Ge3Se2Br2 (P2_1); r²SCAN with spin-orbit coupling; valence-band-edge spin splitting calculated with r²SCAN 8 meV; Rashba spin-orbit coupling strength at the top of the valence band in r2SCAN 0.22 eV Å; uniaxial share of the spin texture around the valence band maximum, calculated with r2SCAN 56 %; overall single-axis fraction of the VBM spin texture (r2SCAN) 56 %; CB-edge spin splitting Δ_c from r2SCAN 3 meV
CsAu3S2 (P-3m1); r²SCAN with spin-orbit coupling; valence-band-edge spin splitting calculated with r²SCAN 0.000 meV; Rashba spin-orbit coupling strength at the top of the valence band in r2SCAN 0.00 eV Å; CB-edge spin splitting Δ_c from r2SCAN 0.000 meV; Rashba parameter at the conduction band minimum (r2SCAN) 0.00 eV Å; valley splitting Δ_v of the valence band edge at the r²SCAN level 0.000 meV
Cs2Sn2O3 (C2/c); r²SCAN with spin-orbit coupling; valence-band-edge spin splitting calculated with r²SCAN 0.000 meV; Rashba spin-orbit coupling strength at the top of the valence band in r2SCAN 0.00 eV Å; CB-edge spin splitting Δ_c from r2SCAN 0.000 meV; Rashba parameter at the conduction band minimum (r2SCAN) 0.00 eV Å; valley splitting Δ_v of the valence band edge at the r²SCAN level 0.000 meV
SnI2 (C2/m); r²SCAN with spin-orbit coupling; valence-band-edge spin splitting calculated with r²SCAN 0.000 meV; Rashba spin-orbit coupling strength at the top of the valence band in r2SCAN 0.00 eV Å; CB-edge spin splitting Δ_c from r2SCAN 0.000 meV; Rashba parameter at the conduction band minimum (r2SCAN) 0.00 eV Å; valley splitting Δ_v of the valence band edge at the r²SCAN level 0.000 meV
Ba2PtCl2 (P-3m1); r²SCAN with spin-orbit coupling; valence-band-edge spin splitting calculated with r²SCAN 0.000 meV; Rashba spin-orbit coupling strength at the top of the valence band in r2SCAN 0.00 eV Å; CB-edge spin splitting Δ_c from r2SCAN 0.000 meV; Rashba parameter at the conduction band minimum (r2SCAN) 0.00 eV Å; valley splitting Δ_v of the valence band edge at the r²SCAN level 0.000 meV
BiPaO4 (I4_1/amd); r²SCAN with spin-orbit coupling; valence-band-edge spin splitting calculated with r²SCAN 0.000 meV; Rashba spin-orbit coupling strength at the top of the valence band in r2SCAN 0.00 eV Å; CB-edge spin splitting Δ_c from r2SCAN 0.000 meV; Rashba parameter at the conduction band minimum (r2SCAN) 0.00 eV Å; valley splitting Δ_v of the valence band edge at the r²SCAN level 0.000 meV
BiAsO4 (Pmn2_1); r²SCAN with spin-orbit coupling; valence-band-edge spin splitting calculated with r²SCAN 29 meV; CB-edge spin splitting Δ_c from r2SCAN 619 meV; valley splitting Δ_v of the valence band edge at the r²SCAN level 0.000 meV
PbSbO2I (I4mm); r²SCAN with spin-orbit coupling; valence-band-edge spin splitting calculated with r²SCAN 8 meV; CB-edge spin splitting Δ_c from r2SCAN 216 meV; Rashba parameter at the conduction band minimum (r2SCAN) 1.26 eV Å; fraction of the CBM spin texture along a single axis (r2SCAN) 50 %; valley splitting Δ_v of the valence band edge at the r²SCAN level 8 meV
cotunnite-type PbBr2 (Pnma); r²SCAN with spin-orbit coupling; valence-band-edge spin splitting calculated with r²SCAN 0.000 meV; Rashba spin-orbit coupling strength at the top of the valence band in r2SCAN 0.00 eV Å; CB-edge spin splitting Δ_c from r2SCAN 0.000 meV; Rashba parameter at the conduction band minimum (r2SCAN) 0.00 eV Å; valley splitting Δ_v of the valence band edge at the r²SCAN level 0.000 meV
Ba2ZrTiO6 (P4mm); r²SCAN with spin-orbit coupling; valence-band-edge spin splitting calculated with r²SCAN 0.000 meV; Rashba spin-orbit coupling strength at the top of the valence band in r2SCAN 0.00 eV Å; CB-edge spin splitting Δ_c from r2SCAN 0.000 meV; Rashba parameter at the conduction band minimum (r2SCAN) 0.02 eV Å; valley splitting Δ_v of the valence band edge at the r²SCAN level 0.000 meV
In2AsSeBr (Pmn2_1); r²SCAN with spin-orbit coupling; valence-band-edge spin splitting calculated with r²SCAN 7 meV; Rashba spin-orbit coupling strength at the top of the valence band in r2SCAN 0.43 eV Å; uniaxial share of the spin texture around the valence band maximum, calculated with r2SCAN 100 %; overall single-axis fraction of the VBM spin texture (r2SCAN) 100 %; CB-edge spin splitting Δ_c from r2SCAN 2 meV
ullmannite-type BiIrTe; r²SCAN with spin-orbit coupling; valence-band-edge spin splitting calculated with r²SCAN 230 meV; CB-edge spin splitting Δ_c from r2SCAN 24 meV; valley splitting Δ_v of the valence band edge at the r²SCAN level 230 meV
K2In2Al3F13 (P-1); r²SCAN with spin-orbit coupling; valence-band-edge spin splitting calculated with r²SCAN 0.000 meV; Rashba spin-orbit coupling strength at the top of the valence band in r2SCAN 0.00 eV Å; CB-edge spin splitting Δ_c from r2SCAN 0.000 meV; Rashba parameter at the conduction band minimum (r2SCAN) 0.00 eV Å; valley splitting Δ_v of the valence band edge at the r²SCAN level 0.000 meV
RbNaSe (P4/nmm); r²SCAN with spin-orbit coupling; valence-band-edge spin splitting calculated with r²SCAN 0.000 meV; Rashba spin-orbit coupling strength at the top of the valence band in r2SCAN 0.00 eV Å; CB-edge spin splitting Δ_c from r2SCAN 0.000 meV; Rashba parameter at the conduction band minimum (r2SCAN) 0.00 eV Å; valley splitting Δ_v of the valence band edge at the r²SCAN level 0.000 meV
TaNbO4Br2 (Pm); r²SCAN with spin-orbit coupling; valence-band-edge spin splitting calculated with r²SCAN 27 meV; Rashba spin-orbit coupling strength at the top of the valence band in r2SCAN 0.24 eV Å; uniaxial share of the spin texture around the valence band maximum, calculated with r2SCAN 93 %; overall single-axis fraction of the VBM spin texture (r2SCAN) 87 %; CB-edge spin splitting Δ_c from r2SCAN 2 meV
RbThTeF3 (P3m1); r²SCAN with spin-orbit coupling; valence-band-edge spin splitting calculated with r²SCAN 0.000 meV; Rashba spin-orbit coupling strength at the top of the valence band in r2SCAN 0.00 eV Å; CB-edge spin splitting Δ_c from r2SCAN 184 meV; valley splitting Δ_v of the valence band edge at the r²SCAN level 0.000 meV
K2HfS2F2 (C2/m); r²SCAN with spin-orbit coupling; valence-band-edge spin splitting calculated with r²SCAN 0.000 meV; Rashba spin-orbit coupling strength at the top of the valence band in r2SCAN 0.00 eV Å; CB-edge spin splitting Δ_c from r2SCAN 0.000 meV; Rashba parameter at the conduction band minimum (r2SCAN) 0.00 eV Å; valley splitting Δ_v of the valence band edge at the r²SCAN level 0.000 meV
AgI3 (C2); r²SCAN with spin-orbit coupling; valence-band-edge spin splitting calculated with r²SCAN 227 meV; CB-edge spin splitting Δ_c from r2SCAN 35 meV; valley splitting Δ_v of the valence band edge at the r²SCAN level 227 meV
Ga2Se3 (C2221); r²SCAN with spin-orbit coupling; valence-band-edge spin splitting calculated with r²SCAN 3 meV; Rashba spin-orbit coupling strength at the top of the valence band in r2SCAN 0.11 eV Å; uniaxial share of the spin texture around the valence band maximum, calculated with r2SCAN 61 %; overall single-axis fraction of the VBM spin texture (r2SCAN) 59 %; CB-edge spin splitting Δ_c from r2SCAN 0.000 meV
TlPb2Te2Br (I4/mmm); r²SCAN with spin-orbit coupling; valence-band-edge spin splitting calculated with r²SCAN 0.000 meV; Rashba spin-orbit coupling strength at the top of the valence band in r2SCAN 0.00 eV Å; CB-edge spin splitting Δ_c from r2SCAN 0.000 meV; Rashba parameter at the conduction band minimum (r2SCAN) 0.00 eV Å; valley splitting Δ_v of the valence band edge at the r²SCAN level 0.000 meV
SiBr2 (Pnma); r²SCAN with spin-orbit coupling; valence-band-edge spin splitting calculated with r²SCAN 0.000 meV; Rashba spin-orbit coupling strength at the top of the valence band in r2SCAN 0.00 eV Å; CB-edge spin splitting Δ_c from r2SCAN 0.000 meV; Rashba parameter at the conduction band minimum (r2SCAN) 0.00 eV Å; valley splitting Δ_v of the valence band edge at the r²SCAN level 0.000 meV
Te3S (P3_121); r²SCAN with spin-orbit coupling; valence-band-edge spin splitting calculated with r²SCAN 190 meV; CB-edge spin splitting Δ_c from r2SCAN 35 meV; Rashba parameter at the conduction band minimum (r2SCAN) 0.29 eV Å; fraction of the CBM spin texture along a single axis (r2SCAN) 76 %; overall single-axis fraction of the CBM spin texture (r2SCAN) 41 %
Rb2InSbO3 (R3m); r²SCAN with spin-orbit coupling; valence-band-edge spin splitting calculated with r²SCAN 2 meV; Rashba spin-orbit coupling strength at the top of the valence band in r2SCAN 0.14 eV Å; uniaxial share of the spin texture around the valence band maximum, calculated with r2SCAN 50 %; overall single-axis fraction of the VBM spin texture (r2SCAN) 50 %; CB-edge spin splitting Δ_c from r2SCAN 1 meV
ordered Hg0.5Zn0.5Cl2 (P-42c); r²SCAN with spin-orbit coupling; valence-band-edge spin splitting calculated with r²SCAN 0.000 meV; Rashba spin-orbit coupling strength at the top of the valence band in r2SCAN 0.01 eV Å; CB-edge spin splitting Δ_c from r2SCAN 0.000 meV; Rashba parameter at the conduction band minimum (r2SCAN) 0.00 eV Å; valley splitting Δ_v of the valence band edge at the r²SCAN level 0.000 meV